{"formula": "CdO", "sg": "Fm-3m", "case": "uniaxial strain ∥ [110]: -0.8%", "xc": "GGA-PBE", "strain energy per atom [meV/atom]": 0.363, "uniaxial stress (tension positive) [GPa]": -0.976}
{"formula": "monoclinic CoGe", "sg": "C2/m", "case": "+3% biaxial strain in the (001) plane", "xc": "PET-MAD-S 1.6 (machine-learned potential)", "strain energy per atom [meV/atom]": 19.75, "mean in-plane stress (negative in compression) [GPa]": 7.634}
{"formula": "zinc-blende CdSe", "sg": "F-43m", "case": "(001) biaxial strain, ε = +2%", "xc": "MACE-MPA-0 (machine-learned potential)", "strain energy per atom [meV/atom]": 2.396, "mean in-plane stress (negative in compression) [GPa]": 0.635}
{"formula": "Ba3Ga3Si2NbO14", "sg": "P321", "case": "+5.4% shear strain between [1-100] and [0001]", "xc": "GGA-PBEsol", "strain energy per atom [meV/atom]": 7.039, "shear stress τ [GPa]": 2.906}
{"formula": "rock-salt SnP", "case": "uniaxial strain ∥ [001]: -4.5%", "xc": "PBE+D3(BJ)", "remark": "doubtful", "strain energy per atom [meV/atom]": 28.55}
{"formula": "MgZnO2", "sg": "Pmc2_1", "case": "uniaxial strain ∥ [100]: +1%", "xc": "AM05", "strain energy per atom [meV/atom]": 0.430, "uniaxial stress (tension positive) [GPa]": 1.106}
{"formula": "W3Mo2Si10", "sg": "C2/m", "case": "[001] axis strained by +1%, remaining dimensions unchanged", "xc": "PET-OMAD-S (machine-learned potential)", "strain energy per atom [meV/atom]": 1.703, "uniaxial stress (tension positive) [GPa]": 3.999}
{"formula": "PbBrI", "sg": "R3m", "case": "+2.4% biaxial strain in the (0001) plane, other dimensions held", "xc": "rev-vdW-DF2", "strain energy per atom [meV/atom]": 4.716, "mean in-plane stress (negative in compression) [GPa]": 0.807}
{"formula": "CoFe", "sg": "Cmmm", "case": "(001) biaxial strain, ε = -3%", "xc": "EAM (force field)", "strain energy per atom [meV/atom]": 25.81, "mean in-plane stress (negative in compression) [GPa]": -13.05}
{"formula": "Nb6Co7 μ phase", "case": "(0001) biaxial strain, ε = +3%", "xc": "PET-OMat-S (machine-learned potential)", "strain energy per atom [meV/atom]": 24.96, "mean in-plane stress (negative in compression) [GPa]": 8.925}
{"formula": "SnSi4C5", "sg": "R3m", "case": "+2.4% biaxial strain in the (10-10) plane", "xc": "PET-OMAD-S (machine-learned potential)", "strain energy per atom [meV/atom]": 18.16, "mean in-plane stress (negative in compression) [GPa]": 10.26}
{"formula": "KLaTe2", "sg": "R-3m", "case": "uniaxial strain ∥ [1-100]: -1%", "xc": "GGA-PBEsol", "strain energy per atom [meV/atom]": 0.512, "uniaxial stress (tension positive) [GPa]": -0.381}
{"formula": "WZrS4", "case": "2D slab, in-plane uniaxial ε = +1%, ⊥ shortest lattice translation, other dimensions kept constant", "xc": "GFN1-xTB (tight binding)", "strain energy per atom [meV/atom]": 0.664, "uniaxial membrane stress (negative in compression) [N/m]": 0.732}
{"formula": "Na2HPO4", "sg": "P21", "case": "-0.5% uniaxial strain along [010]", "xc": "GGA-PBEsol", "strain energy per atom [meV/atom]": 0.083, "uniaxial stress (tension positive) [GPa]": -0.311}
{"formula": "Pb2CuTeO6", "sg": "I4/m", "case": "(001) biaxial strain, ε = -1%", "xc": "SevenNet-l3i5 (machine-learned potential)", "strain energy per atom [meV/atom]": 1.608, "mean in-plane stress (negative in compression) [GPa]": -1.999}
{"formula": "Hg5SSe4", "sg": "R3m", "case": "uniaxial strain ∥ [0001]: +1%", "xc": "GGA-PBEsol", "strain energy per atom [meV/atom]": 0.518, "uniaxial stress (tension positive) [GPa]": 0.606}
{"formula": "Fe3Co", "sg": "Cmmm", "case": "+3% uniaxial strain along [010]", "xc": "MEAM (force field)", "strain energy per atom [meV/atom]": 6.884, "uniaxial stress (tension positive) [GPa]": 6.374}
{"formula": "ScMn4Al8", "sg": "I4/mmm", "case": "[100] axis strained by +1.5%, remaining dimensions unchanged", "xc": "MACE-MPA-0 (machine-learned potential)", "strain energy per atom [meV/atom]": 2.395, "uniaxial stress (tension positive) [GPa]": 3.422}
{"formula": "Mo2S3Te", "sg": "P3m1", "case": "uniaxial strain ∥ [0001]: +0.75%", "xc": "PBE+D3(BJ)", "strain energy per atom [meV/atom]": 0.122, "uniaxial stress (tension positive) [GPa]": 0.487}
{"formula": "cubic BaTiO3", "sg": "Pm-3m", "case": "+0.75% biaxial strain in the (001) plane", "xc": "rigid-ion Morse (force field)", "strain energy per atom [meV/atom]": 0.913, "mean in-plane stress (negative in compression) [GPa]": 1.506}
{"formula": "3R-MoS2", "sg": "R3m", "case": "[11-20] axis strained by +3.6%, remaining dimensions unchanged", "xc": "PET-OMat-S+D3(BJ) (machine-learned potential)", "strain energy per atom [meV/atom]": 13.48, "uniaxial stress (tension positive) [GPa]": 6.751}
{"formula": "CoPd", "sg": "R-3m", "case": "uniaxial strain ∥ [0001]: -0.5%", "xc": "MACE-MPA-0 (machine-learned potential)", "strain energy per atom [meV/atom]": 0.329, "uniaxial stress (tension positive) [GPa]": -1.555}
{"formula": "Ga3V3N8", "sg": "P-6", "case": "uniaxial strain ∥ [11-20]: +1.6%", "xc": "GGA-PBEsol", "strain energy per atom [meV/atom]": 1.147, "uniaxial stress (tension positive) [GPa]": 1.819, "density of states within about 0.4 eV of the Fermi energy [states/eV per atom]": 0.152}
{"formula": "SnSiC2", "sg": "R3m", "case": "+2.4% equibiaxial strain in (0001), other strain components zero", "xc": "PET-OMAD-S (machine-learned potential)", "strain energy per atom [meV/atom]": 17.71, "mean in-plane stress (negative in compression) [GPa]": 8.526}